DFT results

At the r2SCAN + transition-state theory level, interstitial hydrogen in low-density amorphous InGaZnO4 (4.75 g/cm³) (168-atom model no. 5) (remark: a learned potential made the glass; not checked against measurements) shows a DH/DD at 100 °C of 2.2 and a DH/DD at 200 °C of 1.9.